| crystal | system | functional | remark | Ba 3d core-level shift with respect to Ba_Hf in the -2 charge state [eV] | initial-state component of the Ba 3d XPS chemical shift, referenced to barium substituting for hafnium in the -2 charge state [eV] | final-state contribution to the Ba 3d core-level shift relative to Ba on the Hf site in charge state -2 [eV] |
|---|---|---|---|---|---|---|
| baddeleyite-type HfO$_{2}$ | Al-Ba pair (Al$_{Hf}$–Ba$_{Hf}$), charge -3, atom: Ba with 8 O at 2.39 to 3.20 Å, part of the defect | r²SCAN ΔSCF | such values missed their lab check, which had only other elements | 0.14 | 0.13 | 0.01 |